crystal, symmetry, case, method, remark, result
rhombohedral Sb₂TeSe₂, #166, -, r2SCAN+rVV10 and r2SCAN, -, electron Fröhlich coupling constant 0.310; polaronic binding energy of a conduction electron 5.4 meV; electron polaron mass 0.12 m₀; hole Fröhlich parameter α_h 0.498; E_bind of the hole polaron 8.6 meV; hole polaron effective mass 0.32 m₀
K2B2S7, C2/c, at 600 K, r2SCAN, -, "κ_lat (a axis) 0.76 W/(m K); κ_L,b 0.43 W/(m K); lattice thermal conductivity along [001] 0.55 W/(m K)"
trigonal Ba₃CaGe₂O₆, #164, n-type conduction, r2SCAN with spin–orbit coupling, -, "Seebeck coefficient (1e+18 cm⁻³ doping, 600 K) -710 μV/K; Seebeck coefficient (1e+19 cm⁻³ doping, 600 K) -512 μV/K; Seebeck coefficient (1e+20 cm⁻³ doping, 600 K) -317 μV/K; Seebeck coefficient (1e+21 cm⁻³ doping, 600 K) -141 μV/K"
rhombohedral Hf₂ZrC₂, #166, -, PBEsol with spin–orbit coupling, -, temperature coefficient of resistance (TCR) at 300 K 0.43 % per K; volume resistivity at 77 K 2.6 μΩ-cm; resistivity of a 8 nm nanowire along the most favorable of the three axes at 300 K 34 μΩ-cm; current-weighted carrier mean free path ℓ (300 K) 9.9 nm; Drude relaxation time at 300 K 21 fs; Wiedemann–Franz electronic thermal conductivity at 300 K 35 W/(m K)
cubic ordered In₀.₈₇₅Al₀.₁₂₅Sb, #216, -, r2SCAN, -, valence band edge slope dE_v/dT at 300 K with fixed lattice parameters 0.14 meV/K; VBM ZPR (fixed lattice) 13 meV; phonon-induced shift of the valence band top at T = 300 K in a fixed cell 48 meV
triclinic Cs₃Mo₄O₄(PO₄)₃, #1, -, r2SCAN+U, -, mean on-site force constant Φ_ii of Cs 17 N/m; mean on-site force constant Φ_ii of Mo 409 N/m; mean on-site force constant Φ_ii of P 951 N/m; mean on-site force constant Φ_ii of O 296 N/m
Ba2ZrTe2S2, I4/mmm, at 600 K, r2SCAN+rVV10, -, phonon frequency below which 50% of the heat is carried 54 1/cm; phonon frequency below which 90% of the heat is carried 185 1/cm
Cu2S, P43212, electrons, r2SCAN with spin–orbit coupling, "The undoped crystal's own electrons and holes change the coefficient by 10 μV/K or more up to 10¹⁸ per cm³ at 900 K, and the second set's often at heavier doping and lower temperature too. Those values hang on the gap, and on giving electrons and holes the same relaxation time. r2SCAN usually makes a gap too narrow. HSE06 gives these bands a gap of 1.73 eV", "Seebeck coefficient (1e+18 cm⁻³ doping, 900 K) -445 μV/K; Seebeck coefficient (1e+19 cm⁻³ doping, 900 K) -318 μV/K; Seebeck coefficient (1e+20 cm⁻³ doping, 900 K) -172 μV/K; Seebeck coefficient (1e+21 cm⁻³ doping, 900 K) -110 μV/K"
M′-NdTaO₄, -, -, r2SCAN, -, 1D u_rms(Nd) at 0 K 0.030 Å; 1D u_rms(Ta) at 0 K 0.027 Å; 1D u_rms(O) at 0 K 0.055 Å
monoclinic MoMn₂P₁₂, #15, -, r2SCAN, "may be too low, without LO-TO splitting", high-frequency edge of the phonon DOS 531 1/cm
tetragonal Sr₃FeSbO₇, #107, -, r2SCAN+U, has imaginary modes, "lowest phonon frequency ω_min (imaginary shown as negative) -104 1/cm; high-frequency edge of the phonon DOS 850 1/cm; ω_LO,max at Γ 790 1/cm"
tetragonal Hg₂Cd₂ZnTe₅, #119, positive charge carriers (holes), HSE06 with spin–orbit coupling, -, "Seebeck coefficient (1e+18 cm⁻³ doping, 300 K) 401 μV/K; Seebeck coefficient (1e+19 cm⁻³ doping, 300 K) 227 μV/K; Seebeck coefficient (1e+20 cm⁻³ doping, 300 K) 91 μV/K; Seebeck coefficient (1e+21 cm⁻³ doping, 300 K) 26 μV/K"